Simulation summary

wurtzite GaN [P63mc], Au on Ga's site, charge +1, spin 3/2, about C3v symmetry, nucleus: Ga with 4 N at 1.93 to 1.95 Å, 3.24 Å from the atom with the most spin, mean of 6 alike
functional: DD-PBE0 on HSE06 geometries
remark: the isotropic part lacks core polarization
isotropic ⁶⁹Ga hyperfine coupling a: -17.5 MHz
axial ⁶⁹Ga hyperfine coupling b (A∥ = a + 2b): -0.73 MHz

β-Ga2O3 [C2/m], W on Ga's site, charge +1, spin 1, on the Ga site with 6 O at a mean 2.00 Å, about C1 symmetry, nucleus: Ga with 4 O at 1.82 to 1.86 Å, 3.41 Å from the atom with the most spin
functional: HSE06 hybrid DFT
remark: the isotropic part lacks core polarization
isotropic ⁶⁹Ga hyperfine coupling a: 32.8 MHz
axial ⁶⁹Ga hyperfine coupling b (A∥ = a + 2b): 1.61 MHz

zinc-blende GaAs [No. 216], O_As-Te_As associate, charge +1, spin 1/2, about C1 symmetry, nucleus: Ga with 1 O at 1.97 Å, 2 As at 2.44 to 2.48 Å and 1 Te at 2.74 Å, 3.84 Å from the atom with the most spin
functional: r2SCAN on HSE06 geometries
remark: this charge is never the stable one; the isotropic part lacks core polarization; in a test radical the isotropic part was over 25% off the all-electron value
isotropic ⁶⁹Ga hyperfine coupling a: 145 MHz
axial ⁶⁹Ga hyperfine coupling b (A∥ = a + 2b): 3.37 MHz